First-principles data

## α-PdCl2, (110) surface, reaction Pd* + NMe3(g) → Pd(NMe3)* at a top Pd atom (originally bonded to 4 Cl), 1.55 nm² cell
RPBE//r²SCAN+rVV10 results
remark: not checked against measurements; a state may be metastable
reaction energy for uptake of the ligand: 0.06 eV